First-principles data

TiN (100), bare, reaction Mo(NtBu)2(NMe2)2 → Mo(NtBu)2(NMe2)* + NMe2* (Mo(NtBu)2(NMe2)2 = bis(tert-butylimido)bis(dimethylamido)molybdenum) at a full inhibitor layer of bis(dimethylamino)dimethylsilane (bound by SiMe2(NMe2)2 → SiC4H12N* + C2H6N*; 1.1 per nm²), simulation cell cross-section 1.78 nm²
functional: optB88-vdW//r2SCAN+rVV10
remark: not checked against measurements
TS energy relative to separated reactants: 0.38 eV
activation energy from the adsorbed state: 1.45 eV
inhibitor-induced shift in transition-state energy (inhibited minus uninhibited surface, each at its best site): 3.00 eV

amorphous Si3N4 surface with 4.3 NH2 nm⁻² and 4.3 NH nm⁻², reaction N-H* + Ru(tmm)(CO)3 → N-Ru(CO)3(tmm·H)* (Ru(tmm)(CO)3 = tricarbonyl(trimethylenemethane)ruthenium) at a full inhibitor layer of benzotriazole (bound by benzotriazole + NH2* → C6H4N3* + NH3; 3.4 per nm²), simulation cell cross-section 1.16 nm²
functional: ωB97M-V//r2SCAN+rVV10
remark: not checked against measurements; a higher saddle may lie on the way; from a constrained structure, not a true saddle; its edge-sharing tetrahedra may be unusually reactive; one patch of a glass that a learned potential made; the slab has a lower form; the true top may be higher
TS energy relative to separated reactants: 2.36 eV
activation energy from the adsorbed state: 3.04 eV
inhibitor-induced shift in transition-state energy (inhibited minus uninhibited surface, each at its best site): 1.81 eV

dried a-SiO2 with strained, exposed Si sites and 1.4 free OH/nm², reaction Si2H6 → SiH2(SiH3)* + H* (opening one of the surface's Si-O bonds), simulation cell cross-section 1.45 nm²
functional: HSE06-D3(BJ)//r2SCAN+rVV10
remark: r2SCAN+rVV10 missed its lab check on barriers; one patch of a glass that a learned potential made; the slab has a lower form
TS energy relative to separated reactants: -0.26 eV

bare Ru(0001), reaction Hf(NMe2)4 → Hf(NMe2)3* + NMe2* (Hf(NMe2)4 = tetrakis(dimethylamido)hafnium) at a full inhibitor layer of trimethoxy(propyl)silane (bound by Si(nPr)(OMe)3 → SiC6H15O3* + ½ H2; 1.9 per nm²), 1.57 nm² cell
functional: optB88-vdW//r2SCAN+rVV10
remark: not checked against measurements; from a constrained structure, not a true saddle
TS energy relative to separated reactants: 1.84 eV
activation energy from the adsorbed state: 2.80 eV
inhibitor-induced shift in transition-state energy (inhibited minus uninhibited surface, each at its best site): 4.40 eV

Si36N22C28H54 model of a-SiCN:H at 39 at% H, reaction Si-CH3 + HF → Si-F + CH4 of one molecule with one Si-CH3 bond, for one 1.86 Å Si–C bond selected for low transition-state energy, attacked Si coordinated by 2 N and 2 C, leaving C by 3 H and 1 Si, at 110°, 111° and 112° to the breaking bond
functional: rev-vdW-DF2 on r2SCAN+rVV10 geometries
remark: barely checked against measurements; the glass is a bond-switching model; probably about 0.2 eV too low, to judge by coupled cluster on molecules
relative TS energy ΔETS (w.r.t. the gas-phase reactant and guest-free glass): 1.08 eV
Ea (from the molecule's lowest state next to the bond): 1.28 eV

GaN (0001) growth surface, 2×2, with N adatoms and H surface coverage, reaction CH3(g) + H* → CH4(g) (abstraction by a radical) at a surface N adatom, periodic surface cell, 1.05 nm²
functional: ωB97M-V//r2SCAN+rVV10
remark: r2SCAN+rVV10 missed its lab check on barriers; a higher saddle may lie on the way; the barrier may be largely the molecule's release from another site
transition state energy with respect to the isolated reactants: 0.60 eV
reverse activation barrier measured from the adsorbed final state: 0.42 eV

bare W(110), reaction AlMe2(OiPr) → AlC4H10O* + CH3* (AlMe2(OiPr) = isopropoxodimethylaluminium) at a full inhibitor layer of aniline (bound by aniline → C6H6N* + ½ H2; 2.0 per nm²), less one molecule per cell,, 1.48 nm² cell
functional: rev-vdW-DF2//r2SCAN+rVV10
remark: not checked against measurements; from a constrained structure, not a true saddle
TS energy relative to separated reactants: -2.55 eV
inhibitor-induced shift in transition-state energy (inhibited minus uninhibited surface, each at its best site): 0.00 eV

clean Mo(110) surface, reaction [C4H9S]* + MoCl5 → Cl* + [C4H9S]MoCl4* at a full inhibitor layer of butanethiol (bound by BuSH → C4H9S* + ½ H2; 5.9 per nm²), simulation cell cross-section 1.54 nm²
functional: r2SCAN+rVV10
remark: not checked against measurements; from a constrained structure, not a true saddle; the top may be a constrained point on the way into the layer
TS energy relative to separated reactants: 0.87 eV

Si27C18O45H54 model of porous organosilicate glass (SiCOH) with two methyls for every three silicon atoms, reaction Si-O + H2 → Si-H + H-O of one molecule with one Si-O bond, scission of one 1.62 Å bond chosen for its low-lying transition state, with 3 O and 1 C around the attacked silicon and 2 Si subtending 136° at the leaving oxygen
functional: r2SCAN on r2SCAN+rVV10 geometries
remark: barely checked against measurements; the glass is a bond-switching model; probably about 0.2 eV too low, to judge by coupled cluster on molecules
relative TS energy ΔETS (w.r.t. the gas-phase reactant and guest-free glass): 2.58 eV
Ea (from the molecule's lowest state next to the bond): 2.61 eV

hydroxylated monoclinic ZrO2(-111), with 4.5 bridging OH per nm², reaction O-H* + Ru(EtCp)2 → O-Ru(EtCp)* + EtCpH (Ru(EtCp)2 = bis(ethylcyclopentadienyl)ruthenium) at a full inhibitor layer of acetic acid (bound by AcOH + OH* → C2H3O2* + H2O; 4.5 per nm²), less one molecule per cell,, 1.33 nm² cell
functional: rev-vdW-DF2//r2SCAN+rVV10
remark: not checked against measurements
TS energy relative to separated reactants: 2.07 eV
activation energy from the adsorbed state: 2.98 eV
inhibitor-induced shift in transition-state energy (inhibited minus uninhibited surface, each at its best site): 1.19 eV
ΔE_rxn (separated reactants → adsorbed products): 1.28 eV
reaction energy from the separated reactants to the separated products: 1.62 eV

Ta3N5 (amorphous), reaction Ta-N + H2O → Ta-OH + H-N of one molecule with one Ta-N bond, one representative bond of length 2.09 Å between the attacked Ta (bound to 5 N) and the departing N (bound to 4 Ta, at 97°, 99° and 148° to the bond)
functional: PBE0-D3(BJ) on r2SCAN+rVV10 geometries
remark: barely checked against measurements; a learned potential made the glass; other bonds change too; probably about 0.2 eV too low, to judge by coupled cluster on molecules; the search is unsure in glasses with a metal; the attacked bond doesn't fully break
relative TS energy ΔETS (w.r.t. the gas-phase reactant and guest-free glass): 0.29 eV
Ea (from the molecule's lowest state next to the bond): 0.88 eV

bare Cu(111), reaction [CH3S]* + Hf(NMe2)4 → NMe2* + [CH3S]Hf(NMe2)3 (Hf(NMe2)4 = tetrakis(dimethylamido)hafnium) at a full inhibitor layer of methanethiol (bound by MeSH → CH3S* + ½ H2; 6.1 per nm²), 1.48 nm² cell
functional: r2SCAN+rVV10
remark: not checked against measurements; a lower path may exist; an unconfirmed saddle
TS energy relative to separated reactants: 1.50 eV
activation energy from the adsorbed state: 2.17 eV